DFT results

Calculations on a neutral Mg-on-Sr antisite in SrMg4Zn (Pmma) (48-atom cell) with DFT (LDA) yield a density of states within about 0.4 eV of the Fermi level of 0.489 states/eV per atom.

Calculations on the (11$\bar{2}$0) surface plane of AlB$_3$As$_4$ (R3m) (film 3.5 angstroms in thickness) with DFT-PBEsol yield a surface energy of 0.76 J/m².

Calculations on lithium incorporated on the silver sublattice (next to 2 Ag and 10 Au) in Au$_{13}$Ag$_3$ (Amm2) (substituted fraction x = 1/6) with DFT-r2SCAN yield a substitution energy of -1.07 eV.

Calculations on lead incorporated on the silver sublattice (site 2 of 3) in Ag$_5$Cu$_3$ (P4/mmm) (substituted fraction x = 1/20) with SOGGA (remark: doubtful: it includes the strain energy of another functional's geometry) yield a substitution energy of 0.39 eV.

With DFT-HSE06, we obtain for iridium incorporated on the chromium sublattice in C40 CrSi$_2$ (substituted fraction x = 1/9) (remark: doubtful: it includes the strain energy of another functional's geometry) a substitution energy of 1.26 eV.

Calculations on a neutral nitrogen vacancy (next to 3 Al and 2 Sc) in ScAl$_2$N$_3$ (P$\bar{6}$m2) (supercell of 48 atoms) with DFT-HSE06 (remark: doubtful) yield a net spin moment of the cell of 0.500 μB and a largest spin moment on one atom of 0.028 μB.

With PET-OMAD-S (machine-learned potential), we obtain for the (1 1 0) surface plane of MgNb$_2$Rh$_3$ (P4/mmm) (film 4.1 angstroms in thickness) a surface energy of 1.93 J/m².

With DFT-r2SCAN, we obtain for the (1 0 0) surface plane of SrIn$_2$Bi (Pmmn) (film 7.3 angstroms in thickness) (remark: doubtful) a density of states within about 0.2 eV of the Fermi level of 0.184 states/eV per atom.

Calculations on the (1 0 0) surface plane of HfAuAg (P4/nmm) (film 6.9 angstroms in thickness) with DFT-HSE06 yield a computed band gap of 0.00 eV.

With DFT-PBEsol, we obtain for CaLa2ZrO6 (P21/c) a shear modulus (Hill average) of 63.15 GPa, a Young's modulus (Hill average) of 164.5 GPa, a Poisson's ratio (Hill average) of 0.302, a longitudinal speed of sound in a polycrystal of 6.164 km/s and a transverse speed of sound in a polycrystal of 3.282 km/s.

Calculations on the (0 1 0) surface plane of LiCN (Pnma) (film 9.1 angstroms in thickness) with DFT-PBEsol yield an electron affinity of 2.00 eV.

Calculations on the (11-20) surface of NiSnBi (R-3m) (4.2 Å film) with DFT-HSE06 (remark: doubtful: it includes the strain energy of another functional's geometry) yield a surface energy of 0.57 J/m².

With DFT-HSE06, we obtain for titanium incorporated on the vanadium sublattice in MgV$_2$O$_6$ (C2/m) (substituted fraction x = 1/12) (remark: doubtful: a label or description may not fit the structure that was computed) a computed widest gap near the Fermi level of 2.455 eV.

Calculations on Ce substituting for Zr in Ruddlesden-Popper Ba2ZrO4 (I4/mmm) (1 in 5) with DFT-PBEsol yield a lattice constant a of 4.225 Å, a lattice constant c of 13.30 Å, a mean distance from the doped site to its 6 nearest neighbours of 2.208 Å and a change in volume per atom of 2.395 %.

With DFT-r2SCAN, we obtain for ScRh$_6$Ga$_5$ (Cmmm) a formation energy of -0.85 eV per atom.

Calculations on the (1 0 1) surface plane of CeNiSb$_2$ (P4/nmm) (film 11.8 angstroms in thickness) with DFT-PBEsol yield a mean distance to the nearest neighbour of 2.704 Å, a distance between the film's outermost nuclei of 11.28 Å and a shortest distance between two atoms of 2.465 Å.

Calculations on the (0 0 1) surface plane of Zr$_4$In$_2$N (I4$_1$/amd) (film 13.8 angstroms in thickness) with DFT (LDA) (remark: doubtful: it includes the strain energy of another functional's geometry) yield a surface energy of 1.30 J/m².

With MVS, we obtain for the (10-10) surface of TaIrAl (P-62m) (19.3 Å film) a work function of 4.58 eV.

Calculations on TaCrAlC (P6$_3$mc) with DFT-PBEsol yield a lowest optical phonon at the zone centre (negative if imaginary) of 72.96 cm⁻¹.

Calculations on As substituting for S (3-fold site) in Sb2S2Se (C2/m) (1 in 12) with r2SCAN+rVV10 (remark: doubtful: it includes the strain energy of another functional's geometry) yield a substitution energy of 1.33 eV.

Calculations on arsenic incorporated on the selenium sublattice (site 1 of 5) in TaW$_3$Se$_5$Te$_3$ (P3m1) (substituted fraction x = 1/15) with DFT-HSE06 (remark: doubtful: it includes the strain energy of another functional's geometry) yield a substitution energy of 1.57 eV.

With DFT (LDA), we obtain for lutetium incorporated on the barium sublattice (site 3 of 3) in 6H-Ba$_4$Ta$_2$O$_9$ (P6$_3$/m) (substituted fraction x = 1/8) a net spin moment of the cell of 1 μB and a largest spin moment on one atom of 0.319 μB.

With DFT-r2SCAN, we obtain for the (0 0 1) surface plane of LiCrGe$_2$O$_6$ (C2/c) (film 10.2 angstroms in thickness) an ionization energy of 6.16 eV.

Calculations on BaMnFeP$_2$ (I$\bar{4}$m2) with DFT-HSE06 (remark: doubtful: it includes the strain energy of another functional's geometry) yield a formation energy of -0.67 eV per atom.

Calculations on the (110) surface of Ca2In2Bi3 (C2/m) (8.7 Å film) with DFT-PBEsol yield a work function of 3.50 eV.

With vdW-DF-cx, we obtain for Sc$_4$Ir$_2$Si (R$\bar{3}$m) (remark: doubtful: it includes the strain energy of another functional's geometry) a formation energy of -0.81 eV per atom.

Calculations on a neutral cerium vacancy in CeNiGa$_6$ (P4/mmm) (supercell of 32 atoms) with DFT-HSE06 yield a density of states within about 0.4 eV of the Fermi level of 0.226 states/eV per atom and a largest spin moment on one atom of 0.994 μB.

Calculations on CsK2At3 (P-3m1) with PET-MAD-S 1.6+D3(BJ) (machine-learned potential) yield a shear modulus (Hill average) of 2.96 GPa, a Young's modulus (Hill average) of 8.15 GPa, an elastic constant C11 of 14.66 GPa, an elastic constant C12 of 7.09 GPa, an elastic constant C13 of 10.32 GPa and an elastic constant C33 of 13.92 GPa.

Calculations on a slab model of the (110) surface of InP (~10 Å thick, outermost P replaced by As) with DFT (LDA) yield an ionization energy of 5.01 eV.

With N12, we obtain for Tl2HgGeTe4 (I-42m) a computed band gap of 0.26 eV.

Calculations on a neutral oxygen vacancy (site 2 of 4) in AsNbO$_4$ (P2$_1$) (supercell of 24 atoms) with HISS yield a computed widest gap near the Fermi level of 2.618 eV and a computed gap between filled and empty levels of 2.618 eV.

With GAM, we obtain for a neutral tantalum vacancy in a sheet of Ta$_2$MoS$_5$Se (supercell of 36 atoms) (remark: doubtful) a work function of 5.61 eV.